| compound | space group | system | functional | remark | result |
|---|---|---|---|---|---|
| wurtzite AlN | P63mc | Ca on Al's site next to Hf on Al's site, charge -1, spin 1/2, about C1 symmetry, nucleus: Al with 4 N at 1.87 to 1.90 Å, 5.33 Å from the atom with the most spin | PBEsol on HSE06 geometries | - | e²qQ/h of ²⁷Al 2.06 MHz; ∫(ρ↑ − ρ↓) dV over the atom's Voronoi cell 0.010 electrons |
| (0001)-oriented β-Si₃N₄ with 6.0 NH₂ and 6.0 NH surface species per nm² | - | band of the N-H stretch of hydrogen-bonded NH2 bonded to Hf and Si (one mode per cell) at the reacting site before the step N-H* + N-HfCl3* → (N)2HfCl2* + HCl (earlier: HfCl4 binds at N-H and loses Cl as HCl), 1.5 nm² cell | r2SCAN+rVV10 | - | average length of the bonds undergoing the stretching vibration 1.026 angstrom; Cartesian force constant of the bonded pair projected onto the bond axis 36.2 eV/Å²; d(H···Cl) 2.21 angstrom |
| the reaction AlH2* + NiCl2* → AlH2Cl* + NiCl* on Al-terminated NiAl(100) | - | - | rev-vdW-DF2 | this method puts whole depositions too far uphill | reaction energy E_rxn, non-interacting separate adsorbates 0.04 eV |
| elementary step Ru(acac)3* → Ru(acac)2* + acac* on Ru(0001) with 3.1 C₂H₅ nm⁻² preadsorbed | - | 1.59 nm² cell, acac: acetylacetonate | harmonic transition-state theory on r2SCAN+rVV10//rev-vdW-DF2 | the same calculation in rev-vdW-DF2 missed its lab check on clean surfaces' barriers; a lower path may have been missed; only an estimate, as no saddle converged; may be too fast, as any rise to the separated fragments isn't counted | log10 of the forward rate constant in s⁻¹ at 200 °C -3.3; log10 of the forward rate constant in s⁻¹ at 300 °C -0.3; log10 of the forward rate constant in s⁻¹ at 400 °C 1.8 |
| gaseous Hf(NMe2)2(OH)2 | - | name: bis(dimethylamido)dihydroxohafnium | binary-encounter-Bethe (BEB) theory on G0W0 levels//ωB97X-D3(BJ) | not checked against measurements | maximum total electron ionization cross section σ_max 26.7 Å²; electron impact energy at maximum σ_ion 76 eV |
| alpha-Al₂O₃ | R3̄c, No. 167 | pair made of Al-site Si and Al-site Ge (Si_Al–Ge_Al), charge +1, spin 1/2, about C1 symmetry, nucleus: Ge with 5 O at 1.87 to 2.14 Å, part of the defect and with the most spin | DD-PBE0 on HSE06 geometries | this charge is never the stable one | nuclear quadrupole coupling constant CQ of ⁷³Ge -19.5 MHz; ∫(ρ↑ − ρ↓) dV over the atom's Voronoi cell 0.404 electrons |
| ZnO | - | pair made of an O-site vacancy and Zn-site In (V_O–In_Zn), net spin 1 μB at charge +2 and 0 μB at charge +1 | HISS + one-dimensional multiphonon theory with HSE06 coupling | one charge is never the lowest (negative U); the pair isn't bound at some charges; other routes probably dominate; such values missed their lab check badly, and real capture can be far faster | direct MPE electron capture cross section at 300 K (initial charge +2) 1.3e-17 cm² |
| ordered In₀.₂₅Al₀.₇₅P | P4̄3m, No. 215 | In-site Pt (Pt_In), an ordered alloy | DD-RSH-CAM | - | 300 K emission peak width (FWHM) for capture of a VBM hole by the -1 charge state 0.31 eV |
| MoO₂Br₂(a) → MoOBr₂(a) + O(a) on Si-terminated t-MoSi₂(112) predosed to a coverage of 8.1 Cl atoms/nm² | - | 1.24 nm² cell | rev-vdW-DF2 | this method missed its lab check on clean surfaces' barriers; the layer has a lower arrangement that the search missed; the surface itself rearranges; the layer rearranges into a higher form than its reference, and a lower one may exist; may include a further rebuilding of the surface; any barrier to entering the layer is left out | transition-state level on the energy profile, with the gas-phase reactant as zero -0.72 eV |
| gaseous SiF3(StBu) | - | name: (tert-butanethiolato)trifluorosilane | binary-encounter-Bethe (BEB) theory on Hartree-Fock orbitals with an ωB97M-V threshold | this method missed its lab check | maximum total electron ionization cross section σ_max 17.7 Å² |
| a bilayer of GaSe-type GaInS2 (S-Ga-In-S from the bottom) on GaSe-type GaInS2 (S-In-Ga-S from the bottom) sliding from AbbA BccB to AbbA CaaC stacking | - | sites lettered from the bottom, anions in capitals | LDA | not checked against measurements | FK-model line energy of a shear stacking boundary 0.742 eV/nm; tensile domain wall energy γDW from the Frenkel-Kontorova model 1.230 eV/nm; Frenkel–Kontorova width of a tensile-type domain wall 5.84 nm |
| amorphous HfO₂ slab, bare before O was replaced by 2 F at 2.5 per nm² | - | recoil ejection of HfF from the surface, kick along the outward normal to the group HfF as a whole with ligands that it shared with its neighbours, which has 3 Hf-O, 3 Hf-F and 1 F-Hf bonds to the surface and whose Hf lies 2.83 Å below the highest atom, 1.19 nm² cell at 0 K, one trajectory after a recoil of 17.96 eV, the departing fragment being the kicked atoms with any ligands that hung on them, less any that have broken away | r2SCAN molecular dynamics | may be off, as the trajectory didn't conserve energy well; a learned potential made the glass | highest inward force on the departing fragment 8.54 eV/Å; rise of the departing fragment at the greatest force 0.75 angstrom |
| aqueous cleavage of the Si-Si bond of SiH(OH)-SiH2 in the ring SiH(OH)(SiH2)5 (a cluster model of amorphous silicon) by HF | - | 3 further explicit waters, etchant at 1 mol/L, associative path | ωB97M-V/SMD//B3LYP-D4 | this method missed its lab check | G(reactant complex) − G(separated reactants) at 25 °C 18.8 kJ/mol; first transition-state Gibbs energy referenced to infinitely separated reactants (silicon–fluorine bond formation and 2 hydrogen transfers, 25 °C) 54.5 kJ/mol; relative Gibbs energy of intermediate 1 (adduct, 25 °C, separated reactants = 0) 52.3 kJ/mol; Gibbs energy change from the separated reactants to transition state 2 (Si–Si bond scission) at 25 °C 76.8 kJ/mol; ΔG of the second intermediate vs. separated reactants (bond broken, new group bound to the center, 25 °C) 59.9 kJ/mol; TS3 Gibbs energy vs. free reactants (2 H transfers, 25 °C) 62.6 kJ/mol |
| regular Si-Si bond with added H and OH near the interface of Si4O5N2 on Si(001) | - | 0.1 Å into the amorphous Si4O5N2 from interface 2 | r2SCAN | one site in one model; its depth differs with its charge; this method missed its lab check | bond length O-H (q = 0) 0.970 angstrom; oxygen–hydrogen harmonic stretching wavenumber, charge state 0 3560 cm-1; O-H stretch wavenumber with anharmonic correction, charge 0 3303 cm-1; harmonic O-D bond-stretching wavenumber, charge state q = 0 2592 cm-1; O-D stretch frequency including anharmonicity, defect charge 0 2456 cm-1 |
| O vacancy occupied by two H in amorphous In-Zn oxide with In:Zn = 1:2 | - | mean over sites | HSE06 (relaxed in HSE06) + transition-state theory with r2SCAN prefactors | a learned potential made the glass; not checked against measurements; a larger cell would probably lower r2SCAN's barrier at some sites | lg of the lowest-barrier 2 metal–H → metal–H + hydroxyl rate in s⁻¹, 0 charge state, 100 °C -1.5 |
| atomic O adsorbed on Si-terminated HfSi(210) (axes b < c < a) | - | - | optB88-vdW//rev-vdW-DF2 | the same calculation in rev-vdW-DF2 missed its lab check | formation energy referenced to gas-phase H₂O and H₂ -1.88 eV |
| polar orthorhombic (Pca21) ZrO2 | - | (011) film at 0% biaxial strain, uniform polarization reversal with the polar and spacer layers swapping roles | r2SCAN | not checked against measurements | ferroelectric switching barrier 41.7 meV per formula unit; spontaneous polarization Ps (half the switched charge along c) 51.7 μC/cm² |
| the reaction MoCp(CO)2(NO)* + H* → Mo(CO)2(NO)* + CpH* on Mo(321) precovered with 10.8 H per nm² | - | 1.67 nm² cell | rev-vdW-DF2 | this method missed its lab check on clean surfaces' barriers; the layer rearranges into a higher form than its reference, and a lower one may exist; only an estimate, as no saddle converged; the clean surface's cell may differ in width; the clean surface's value is doubtful; further bonds break past the saddle | change in transition-state energy from the clean surface, with both energies relative to the gas 3.32 eV |
| adlayer of NO on aluminum-terminated ZrAl₃(110) with the D0₂₃ structure | - | 1.47 nm² cell | r2SCAN+rVV10//rev-vdW-DF2 | not checked against measurements; the surface itself rearranges | integral adsorption energy per adsorbate at 8.2 nm⁻² (negative if bound) -2.59 eV |
| amorphous In-Ga-Zn oxide (In:Ga:Zn = 1:1:2) | - | Ga atom (with a share of the trapped electrons; neighbours O at 1.87, 1.93 and 2.00 Å; nearest metal In at 2.74 Å; 2.22 Å from the defect) at an O vacancy holding one H (charge -1; as H on metal; the missing O was bonded to 1 In, 1 Ga and 2 Zn; nearest metals In at 2.0 Å, Zn at 2.0 Å, Zn at 2.1 Å, Ga at 2.2 Å and Zn at 3.4 Å) | r2SCAN | such values missed their lab check; a learned potential made the glass; metals trap two of the electrons, and in HSE06 such forms are almost never as stable as charge +1 | C_Q (e²qQ/h) of ⁷¹Ga 27.2 MHz; ηQ 0.41 |
| gas-phase insertion NbH3Cp2 + SiF2 → NbH2(SiHF2)Cp2 | - | - | PW6B95-D3(BJ)//ωB97X-D3(BJ) | the same calculation in ωB97M-V missed its lab check on transition metals' reaction enthalpies | reaction enthalpy ΔHr (298 K) -214.2 kJ/mol |
| adsorbed Ni(CO)₄ splitting into adsorbed Ni(CO)₃ and adsorbed CO on the Si-terminated (111) facet of NiSi₂, precovered with 2.6 N(CH₃)₂ nm⁻² | - | 1.15 nm² cell | r2SCAN+rVV10//rev-vdW-DF2 | the same calculation in rev-vdW-DF2 missed its lab check on clean surfaces' barriers; it binds differently on the clean surface | change in transition-state energy from the clean surface, with both energies relative to the gas 0.26 eV |
| amorphous Ga-Zn mixed oxide with a molar Ga-to-Zn ratio of 1:2 | - | O atom (bonded to 1 Ga and 2 Zn; 3.10 Å from the defect) at interstitial H (charge -1; as H on metal; nearest metals Zn at 1.6 Å, Zn at 1.7 Å, Ga at 2.5 Å, Zn at 2.9 Å and Zn at 2.9 Å) | r2SCAN | not checked against measurements; a learned potential made the glass; usually not the lowest form at this charge; includes a lasting rearrangement of the glass; without the cell's charged background, about 0.2 eV higher per unit of positive charge; with the core hole its sign may differ | initial-state ΔBE(O 1s) vs. the O mean in the defect-free film -0.61 eV; initial-state O 1s core-level binding energy shift relative to the same atom in the defect-free structure 0.07 eV |
| the reaction AlHF2* → AlHF* + F* on Pt(111) | - | - | harmonic transition-state theory on rev-vdW-DF2 | this method missed its lab check on barriers; no saddle was found on the path | log10 of the forward rate constant in s⁻¹ at 200 °C 0.3; log10 of the forward rate constant in s⁻¹ at 300 °C 2.6; log10 of the forward rate constant in s⁻¹ at 400 °C 4.3; log10 of the reverse rate coefficient in s⁻¹ per surface site at 300 °C, for unit coverages of the reacting species 13.1; log10 of the fraction of gas-phase collisions with the surface that lead to reaction at 300 °C -5.5 |